1. Gd2YIrAu2In3 in Amm2: r²SCAN Drude plasma energy ħΩ_p 2.34 eV, rms band velocity at the Fermi level 2.91 ×10⁵ m/s, product of resistivity and mean free path 29.1 ×10⁻¹⁶ Ω m², ω$_{p}$,min 2.12 eV, ω$_{p}$,max 2.62 eV, ρλ product along the best axis 21.9 ×10⁻¹⁶ Ω m²